Lu/Nb co-substituted HfO₂ (monoclinic, P21/c) with cation fractions of 6.25% and 6.25%, respectively, relaxed lattice parameters and positions (zero stress), one Hf₂₈Lu₂Nb₂O₆₄ SQS, no configurational averaging; HSE06 (remark: not checked against measurements); mean optical permittivity 4.33
P21/c-phase Hf₀.₅Zr₀.₅O₂ with 12.5% of cation sites Al, 6.25% of cation sites Ce and 3.12% of O sites vacant to compensate charge, relaxed lattice parameters and positions (zero stress), one Hf₁₃Zr₁₃Al₄Ce₂O₆₂ SQS, no configurational averaging; r2SCAN+rVV10 (remark: not checked against measurements); mean optical permittivity 4.67
Sc/Ta co-substituted HfO₂ (monoclinic, P21/c) with cation fractions of 3.12% and 3.12%, respectively, relaxed lattice parameters and positions (zero stress), one Hf₃₀ScTaO₆₄ SQS, no configurational averaging; PBEsol (remark: not checked against measurements); mean optical permittivity 4.99
polar orthorhombic ZrO₂ (space group Pca2_1) with 3.12% of the cations replaced by Gd and 3.12% by Ta, relaxed lattice parameters and positions (zero stress), one Zr₃₀GdTaO₆₄ SQS, no configurational averaging; HSE06 (remark: not checked against measurements); mean optical permittivity 4.68
Hf₀.₂₅Zr₀.₇₅O₂:Gd (12.5 cat%) in the monoclinic P21/c phase with compensating V_O on 3.12% of sites, relaxed lattice parameters and positions (zero stress), one Zr₂₁Hf₇Gd₄O₆₂ SQS, no configurational averaging; r2SCAN+rVV10 (remark: not checked against measurements); mean optical permittivity 4.68
Y-doped, O-deficient tetragonal Hf₀.₅Zr₀.₅O₂ (P42/nmc) with Y on 6.25% of cation sites and compensating vacancies on 1.56% of O sites, in-plane lattice fixed to the polar phase's (001) plane at -2% biaxial strain, most stable orientation of this phase, one Hf₁₅Zr₁₅Y₂O₆₃ special quasirandom structure; PBEsol (remark: not checked against measurements); mean optical permittivity 5.33
tetragonal (P42/nmc) ZrO2 with Ti on 12.5% of the cation sites, clamped to the polar phase's (001) plane at 0% biaxial strain, in its own lowest orientation, one quasi-random Zr28Ti4O64 cell; r2SCAN+rVV10 (remark: not checked against measurements; the tetragonal cell is distorted, and is tetragonal only on average); mean optical permittivity 5.20
6.25 cat.% Y-doped tetragonal ZrO₂ (P42/nmc) with 1.56% compensating plus 1.56% uncompensated vacancies on the O sites, relaxed lattice parameters and positions (zero stress), one Zr₃₀Y₂O₆₂ SQS, no configurational averaging; LDA (remark: not checked against measurements); mean optical permittivity 5.82
Ni-doped, O-deficient tetragonal HfO₂ (P42/nmc) with Ni on 6.25% of cation sites and compensating vacancies on 3.12% of O sites, relaxed lattice parameters and positions (zero stress), one Hf₃₀Ni₂O₆₂ SQS, no configurational averaging; r2SCAN (remark: not checked against measurements; the tetragonal cell is distorted, and is tetragonal only on average); mean optical permittivity 4.69
tetragonal (P42/nmc) Hf0.5Zr0.5O2 with Be on 3.12% of the cation sites and compensating vacancies on 1.56% of the O sites, clamped to the polar phase's (001) plane at +2% biaxial strain, in its own lowest orientation, one quasi-random Zr16Hf15BeO63 cell; r2SCAN+rVV10 (remark: not checked against measurements; the tetragonal cell is distorted, and is tetragonal only on average); mean optical permittivity 4.75
t-phase Hf₀.₅Zr₀.₅O₂ (space group P42/nmc) with 12.5 cation% Y and 12.5 cation% Nb, relaxed lattice parameters and positions (zero stress), one Hf₁₂Zr₁₂Y₄Nb₄O₆₄ SQS, no configurational averaging; r2SCAN+rVV10 (remark: not checked against measurements); mean optical permittivity 4.95
P42/nmc HfO₂ with 75 cation% Zr layered plane by plane into adjacent cation planes normal to the polar phase's b-axis, unstrained Zr₂₄Hf₈O₆₄ supercell; r2SCAN (remark: not checked against measurements); mean optical permittivity 4.99
tetragonal (P42/nmc) HfO2 with Ca on 6.25% of the cation sites and compensating vacancies on 3.12% of the O sites, clamped to the polar phase's (111) plane at 0% biaxial strain, in its own lowest orientation, one quasi-random Hf30Ca2O62 cell; r2SCAN (remark: not checked against measurements; the tetragonal cell is distorted, and is tetragonal only on average); mean optical permittivity 4.60
polar orthorhombic (Pca21) HfO₂ with Er on 6.25% of the cation sites and compensating vacancies on 1.56% of the O sites, relaxed lattice parameters and positions (zero stress), one Hf₃₀Er₂O₆₃ SQS, no configurational averaging; HSE06 (remark: not checked against measurements); mean optical permittivity 4.36
monoclinic (P21/c) HfO2 with Tm on 12.5% of the cation sites and compensating vacancies on 3.12% of the O sites, stress-free, one quasi-random Hf28Tm4O62 cell; r2SCAN+rVV10 (remark: not checked against measurements); mean optical permittivity 4.46
polar orthorhombic ZrO₂ (space group Pca2_1) with 12.5% of the cations replaced by Y and 12.5% by Nb, relaxed lattice parameters and positions (zero stress), one Zr₂₄Y₄Nb₄O₆₄ SQS, no configurational averaging; PBEsol (remark: not checked against measurements); mean optical permittivity 5.59